First-principles data

Within DFT-PBEsol, Zn8S5Se3 in P3m1 (+2% uniaxial strain along [1-100], other dimensions held) is found to have a hole mass (harmonic mean over directions) of 0.388 m_e, an energy relative to the unstrained cell of 2.629 meV/atom and a uniaxial stress, positive in tension of 2.284 GPa.
Within DFT-PBE, Sc5InN6 in P2/m is found to have a hole mass (harmonic mean over directions) of 0.443 m_e.
Ag1 H8 Li3 N4 in I-4 (+1.5% (001) biaxial strain) was studied in DFT-PBEsol (remark: doubtful), where its hole mass (harmonic mean over directions) equals 2.507 m_e.
Within DFT-r2SCAN, an isolated sheet of Mo1 Te4 W1 is found to have a hole mass (harmonic mean over directions) of 0.491 m_e.
macedonite (PbTiO3) (-2% (110) biaxial strain) was studied in DFT-PBE (remark: doubtful: it relaxed to a cell whose proportions differ from the given one's by over 8%), where its hole mass (harmonic mean over directions) equals 0.516 m_e, its energy relative to the unstrained cell equals 6.035 meV/atom and its mean in-plane stress, positive in tension equals -3.551 GPa.
Within PBE+D3(BJ), Al1 Li1 P4 Sn2 in I-4 is found to have a hole mass (harmonic mean over directions) of 0.294 m_e.
Be1 Cd2 Se3 in P3m1 was studied in DFT-PBEsol, where its hole mass (harmonic mean over directions) equals 0.240 m_e, its shear modulus (Hill average) equals 18.46 GPa, its Young's modulus (Hill average) equals 49.91 GPa, its elastic constant C11 equals 75.98 GPa and its elastic constant C12 equals 39.97 GPa.
Within DFT-PBEsol, B2 Mg1 O6 Ti1 in R-3 (remark: doubtful) is found to have a hole mass (harmonic mean over directions) of 1.861 m_e.
GaAl2Sb3 in I-4m2 (-0.5% uniaxial strain along [001]) was studied in DFT-PBE, where its hole mass (harmonic mean over directions) equals 0.128 m_e, its energy relative to the unstrained cell equals 0.128 meV/atom and its uniaxial stress, positive in tension equals -0.271 GPa.
Cd1 O3 Si1 in Cm was studied in DFT-r2SCAN (remark: doubtful: the gap is so narrow that the bands may be inverted), where its hole mass (harmonic mean over directions) equals 1.393 m_e.
Within revPBE, Mg1 O6 Sr2 W1 in P4/mcc (remark: doubtful) is found to have a hole mass (harmonic mean over directions) of 1.441 m_e.
Within DFT-r2SCAN, ScCu2GaO4 in P-3m1 (remark: doubtful) is found to have a hole mass (harmonic mean over directions) of 1.290 m_e.